{"compound": "triclinic CuMg₂O₆Te", "space_group": "P1", "method": "r²SCAN", "Pugh's ratio B/G": 2.16, "longitudinal wave velocity [km/s]": 6.61, "transverse sound velocity [km/s]": 3.54, "average speed of sound [km/s]": 3.95, "T_Debye [K]": 534, "minimum phonon thermal conductivity [W m-1 K-1]": 1.6}
{"compound": "orthorhombic C₂H₇N₇", "space_group": "Pnma", "method": "r²SCAN+rVV10", "Pugh's ratio B/G": 2.41, "longitudinal wave velocity [km/s]": 4.04, "transverse sound velocity [km/s]": 2.09, "average speed of sound [km/s]": 2.34, "T_Debye [K]": 328, "minimum phonon thermal conductivity [W m-1 K-1]": 1.0}
{"compound": "phosgenite (CCl₂O₃Pb₂)", "method": "r²SCAN", "Pugh's ratio B/G": 2.60, "longitudinal wave velocity [km/s]": 3.39, "transverse sound velocity [km/s]": 1.71, "average speed of sound [km/s]": 1.91, "T_Debye [K]": 215, "minimum phonon thermal conductivity [W m-1 K-1]": 0.54}
{"compound": "diopside-type CaGe₂MgO₆", "method": "r²SCAN", "Pugh's ratio B/G": 1.88, "longitudinal wave velocity [km/s]": 6.40, "transverse sound velocity [km/s]": 3.57, "average speed of sound [km/s]": 3.97, "T_Debye [K]": 513, "minimum phonon thermal conductivity [W m-1 K-1]": 1.4}
{"compound": "orthorhombic Sc₈Zr", "space_group": "Fmm2", "method": "r²SCAN", "remark": "metallic, and in good metals electrons carry most of the heat", "Pugh's ratio B/G": 2.06, "longitudinal wave velocity [km/s]": 5.35, "transverse sound velocity [km/s]": 2.91, "average speed of sound [km/s]": 3.24, "T_Debye [K]": 331, "minimum phonon thermal conductivity [W m-1 K-1]": 0.73}
{"compound": "triclinic Ba₆Co₅O₁₅", "space_group": "P1", "method": "r²SCAN+U", "Pugh's ratio B/G": 2.11, "longitudinal wave velocity [km/s]": 5.32, "transverse sound velocity [km/s]": 2.87, "average speed of sound [km/s]": 3.20, "T_Debye [K]": 394, "minimum phonon thermal conductivity [W m-1 K-1]": 1.1}
{"compound": "orthorhombic Al₂NiSr", "space_group": "Cmcm", "method": "r²SCAN", "remark": "metallic, and in good metals electrons carry most of the heat", "Pugh's ratio B/G": 1.47, "longitudinal wave velocity [km/s]": 5.33, "transverse sound velocity [km/s]": 3.18, "average speed of sound [km/s]": 3.52, "T_Debye [K]": 381, "minimum phonon thermal conductivity [W m-1 K-1]": 0.86}
{"compound": "rhombohedral MnNi₃Se₆", "space_group": "R3", "method": "r²SCAN", "remark": "metallic, and in good metals electrons carry most of the heat", "Pugh's ratio B/G": 2.39, "longitudinal wave velocity [km/s]": 4.47, "transverse sound velocity [km/s]": 2.31, "average speed of sound [km/s]": 2.59, "T_Debye [K]": 293, "minimum phonon thermal conductivity [W m-1 K-1]": 0.73}
{"compound": "tetragonal CuFeRh₂", "space_group": "P4/mmm", "method": "r²SCAN", "remark": "metallic, and in good metals electrons carry most of the heat", "Pugh's ratio B/G": 2.71, "longitudinal wave velocity [km/s]": 5.49, "transverse sound velocity [km/s]": 2.73, "average speed of sound [km/s]": 3.07, "T_Debye [K]": 388, "minimum phonon thermal conductivity [W m-1 K-1]": 1.1}
{"compound": "tetragonal Ga₂Pd₉Zr", "space_group": "P4/mmm", "method": "r²SCAN", "remark": "metallic, and in good metals electrons carry most of the heat", "Pugh's ratio B/G": 3.04, "longitudinal wave velocity [km/s]": 4.83, "transverse sound velocity [km/s]": 2.31, "average speed of sound [km/s]": 2.60, "T_Debye [K]": 313, "minimum phonon thermal conductivity [W m-1 K-1]": 0.86}
{"compound": "triclinic CrO₅SiZn", "space_group": "P1̄", "method": "r²SCAN+U", "Pugh's ratio B/G": 1.94, "longitudinal wave velocity [km/s]": 7.29, "transverse sound velocity [km/s]": 4.03, "average speed of sound [km/s]": 4.49, "T_Debye [K]": 607, "minimum phonon thermal conductivity [W m-1 K-1]": 1.8}
{"compound": "tetragonal Co₂PtV", "space_group": "P4/mmm", "method": "r²SCAN", "remark": "metallic, and in good metals electrons carry most of the heat", "Pugh's ratio B/G": 1.47, "longitudinal wave velocity [km/s]": 5.53, "transverse sound velocity [km/s]": 3.30, "average speed of sound [km/s]": 3.66, "T_Debye [K]": 470, "minimum phonon thermal conductivity [W m-1 K-1]": 1.3}
{"compound": "rhombohedral BiBr₆K₂Rb", "space_group": "R3", "method": "r²SCAN+rVV10", "Pugh's ratio B/G": 3.93, "longitudinal wave velocity [km/s]": 2.30, "transverse sound velocity [km/s]": 1.00, "average speed of sound [km/s]": 1.13, "T_Debye [K]": 99, "minimum phonon thermal conductivity [W m-1 K-1]": 0.21}
{"compound": "monoclinic BaF₇MnZn", "space_group": "P2₁/c", "method": "r²SCAN+U", "Pugh's ratio B/G": 2.30, "longitudinal wave velocity [km/s]": 4.49, "transverse sound velocity [km/s]": 2.36, "average speed of sound [km/s]": 2.64, "T_Debye [K]": 332, "minimum phonon thermal conductivity [W m-1 K-1]": 0.91}
{"compound": "tetragonal Al₂Rh₃Zn", "space_group": "P4/mmm", "method": "r²SCAN", "remark": "metallic, and in good metals electrons carry most of the heat", "Pugh's ratio B/G": 1.87, "longitudinal wave velocity [km/s]": 6.32, "transverse sound velocity [km/s]": 3.53, "average speed of sound [km/s]": 3.93, "T_Debye [K]": 495, "minimum phonon thermal conductivity [W m-1 K-1]": 1.3}
{"compound": "monoclinic Al₂₄CrMn", "space_group": "C2/m", "method": "r²SCAN", "remark": "metallic, and in good metals electrons carry most of the heat", "Pugh's ratio B/G": 1.23, "longitudinal wave velocity [km/s]": 7.50, "transverse sound velocity [km/s]": 4.68, "average speed of sound [km/s]": 5.16, "T_Debye [K]": 610, "minimum phonon thermal conductivity [W m-1 K-1]": 1.5}